Calculated properties

Formula, Space group, Case, Theory, Result
Ni4Pt3Co2Fe3, Pm, -, PBEsol, lattice parameter a 5.160 angstrom; b-axis lattice constant 3.602 angstrom; lattice parameter c 8.134 angstrom
Ti5Zr3Si8, Pm, -, r2SCAN, lattice parameter a 6.707 angstrom; b-axis lattice constant 3.697 angstrom; lattice parameter c 10.26 angstrom; β angle of the conventional unit cell 90.41 °
Cd2BeO3, Cmc2_1, "substitutional mercury impurity at the cadmium site, 1 in 16", HSE06, lattice parameter a 10.06 angstrom; b-axis lattice constant 5.761 angstrom; lattice parameter c 5.006 angstrom; average distance from the dopant site to its 4 nearest neighbors 2.270 angstrom; relative variation of the volume per atom 0.279 %
In2CuAuTe4, I-42m, "substitutional lead impurity at the gold site, 1 in 5", r2SCAN, lattice parameter a 6.424 angstrom; lattice parameter c 12.68 angstrom; average distance from the dopant site to its 4 nearest neighbors 3.117 angstrom; relative variation of the volume per atom 2.792 %
V7Ru, Im-3m, "Nb substituting for V (next to 8 V), 1 in 28", r2SCAN, lattice parameter a 5.973 angstrom; average distance from the dopant site to its 8 nearest neighbors 2.628 angstrom; relative variation of the volume per atom 1.114 %
Pt3B, P2221, -, r2SCAN, lattice parameter a 3.830 angstrom; b-axis lattice constant 7.256 angstrom; lattice parameter c 3.966 angstrom
ZnMgSr2, -, "film, in (110) orientation,, about 14 Å thick (on the ordered crystal's own axes)", PBEsol, lattice parameter a 5.480 angstrom; b-axis lattice constant 8.377 angstrom; mean nearest-neighbour distance 3.306 angstrom; thickness between the outermost atoms 11.10 angstrom
AgAuPd6, P4/mmm, "substitutional platinum impurity at the palladium site (next to 4 Ag and 8 Pd), 1 in 24", r2SCAN, lattice parameter a 3.958 angstrom; lattice parameter c 7.908 angstrom; average distance from the dopant site to its 12 nearest neighbors 2.794 angstrom; relative variation of the volume per atom 0.023 %
Be2STe, I-42d, -, r2SCAN, lattice parameter a 5.273 angstrom; lattice parameter c 10.50 angstrom
BeGePAs, Cc, "Sb substituting for P, 1 in 8", r2SCAN, lattice parameter a 7.545 angstrom; b-axis lattice constant 7.556 angstrom; lattice parameter c 6.543 angstrom; average distance from the dopant site to its 4 nearest neighbors 2.467 angstrom; relative variation of the volume per atom 2.534 %
NbPd9Ag2, P4/mmm, "Pt substituting for Pd (site 1 of 4), 1 in 18", r2SCAN, lattice parameter a 3.956 angstrom; lattice parameter c 11.84 angstrom; average distance from the dopant site to its 12 nearest neighbors 2.760 angstrom; relative variation of the volume per atom 0.106 %
kesterite-type SnZnCu2S4, -, "substitutional zirconium impurity at the copper site (site 1 of 2), 1 in 8", r2SCAN, lattice parameter a 5.484 angstrom; lattice parameter c 11.04 angstrom; average distance from the dopant site to its 4 nearest neighbors 2.444 angstrom; relative variation of the volume per atom 4.705 %